DFT results

Calculations on MgFeCr3AlO8 (R3m) with r²SCAN (remark: not the ground state; doubtful: the run may have ended in a false, metastable or unconverged electronic or spin state) yield a density of states within about 0.4 eV of the Fermi level of 0.196 states/eV per atom, a spin polarisation near the Fermi level of -99.98 % and a largest spin moment on one atom of 3.436 μB.

Calculations on Ir substituting for Pd in B2 PdCu (Pm-3m) (1 in 16) with r2SCAN+D3(BJ) (remark: doubtful: the average over energy may be far from the value at the Fermi level itself, and can even change the other way) yield a density of states within about 0.4 eV of the Fermi level of 0.992 states/eV per atom.

With r²SCAN, we obtain for a neutral Si interstitial in CaLaAgSi3 (Fmmm) (24-atom cell) a density of states within about 0.4 eV of the Fermi level of 0.370 states/eV per atom.

Calculations on a Ta_Hf center (14-fold site) in CoHf6P2 (P31m) (substitution level 1/18) with HSE yield a density of states within about 0.4 eV of the Fermi level of 0.438 states/eV per atom.

With GGA-PBEsol, we obtain for a Te_Y[0] center (next to 3 In, 2 Te and 10 Y) in In3Y10Te3 (P-62m) (32 atoms/cell) a density of states within about 0.4 eV of the Fermi level of 0.857 states/eV per atom.

Calculations on Hf6CN (P-31c) with GGA-PBEsol yield a density of states within about 0.4 eV of the Fermi level of 0.742 states/eV per atom.

With r2SCAN+rVV10, we obtain for a Mo_Te[0] center (site 2 of 4) in MoTiW2Te8 (P-6m2) (36 atoms/cell) a density of states within about 0.4 eV of the Fermi level of 0.288 states/eV per atom.

Calculations on SnTiNb2S4Se4 (C2/m) with r2SCAN+rVV10 yield a density of states within about 0.4 eV of the Fermi level of 0.365 states/eV per atom and an energy of mixing from NbSnS2Se2 and NbTiS2Se2 in the P-3m1 structure of 24.26 meV/atom.

Calculations on Sn substituting for Sc in ScAs (P63/mmc) (1 in 16) with r²SCAN yield a density of states within about 0.4 eV of the Fermi level of 0.193 states/eV per atom.

With GGA-PBEsol, we obtain for Rh5NiMnTa (Pmmm) a density of states within about 0.4 eV of the Fermi level of 0.958 states/eV per atom, a spin polarisation near the Fermi level of 24.48 %, a largest spin moment on one atom of 3.188 μB and an energy of mixing from TaMnRh6 and TaMnNi6 in the P4/mmm structure of 7.165 meV/atom.

Calculations on As substituting for Se (site 3 of 3) in Ta2Se3Te (P-6m2) (1 in 18) with DFT-LDA yield a density of states within about 0.4 eV of the Fermi level of 0.760 states/eV per atom.

Calculations on Fe4RuTi5 (P4/mmm) with HSE yield a density of states within about 0.4 eV of the Fermi level of 0.147 states/eV per atom.

Calculations on a neutral La vacancy (next to 5 Ge and 2 Pd) in La3PdGe3 (Imm2) (35-atom cell) with r2SCAN+SOC yield a density of states within about 0.4 eV of the Fermi level of 0.646 states/eV per atom.

Calculations on a Co_Ca[0] center in Co4LaCa (F-43m) (24 atoms/cell) with r²SCAN yield a density of states within about 0.4 eV of the Fermi level of 0.809 states/eV per atom, a spin polarisation near the Fermi level of -60.93 %, a net spin moment of the cell of 22.3 μB and a largest spin moment on one atom of 1.767 μB.

Calculations on InPt9Hf2 (P4/mmm) with OFR2 yield a density of states within about 0.4 eV of the Fermi level of 0.408 states/eV per atom.

Calculations on a P_As center in Fe4YAs2 (P42/mnm) (substitution level 1/8) with r²SCAN yield a density of states within about 0.4 eV of the Fermi level of 0.467 states/eV per atom, a spin polarisation near the Fermi level of -52.52 %, a net spin moment of the cell of 41.97 μB and a largest spin moment on one atom of 2.819 μB.

Calculations on a V_La[0] center (site 4 of 5) in Al3AgLa12 (P4/mmm) (32 atoms/cell) with HSE yield a density of states within about 0.4 eV of the Fermi level of 0.966 states/eV per atom.

Calculations on Ni3Pt (P63/mmc) with GGA-PBEsol yield a density of states within about 0.4 eV of the Fermi level of 1.610 states/eV per atom, a spin polarisation near the Fermi level of -57.67 % and a largest spin moment on one atom of 0.717 μB.

With vdW-DF, we obtain for CsCl-type InRh (Pm-3m) a density of states within about 0.4 eV of the Fermi level of 0.508 states/eV per atom.

With DFT-LDA, we obtain for CoTiP (Pnma) a density of states within about 0.4 eV of the Fermi level of 0.489 states/eV per atom.

With r²SCAN, we obtain for Ir3Cr (Pmmn) a density of states within about 0.4 eV of the Fermi level of 0.845 states/eV per atom.

With r²SCAN, we obtain for a Sr_Sc center in IrSc2O6 (P42/mnm) (substitution level 1/8) a density of states within about 0.4 eV of the Fermi level of 0.600 states/eV per atom.

With SG4, we obtain for an Au_Ir center in Al4CuAg2Ir (P3m1) (substitution level 1/4) a density of states within about 0.4 eV of the Fermi level of 0.217 states/eV per atom.

With BEEF-vdW, we obtain for a V_Ti[0] center (site 4 of 5) in Al3NiTi12 (P4/mmm) (32 atoms/cell) a density of states within about 0.4 eV of the Fermi level of 1.329 states/eV per atom.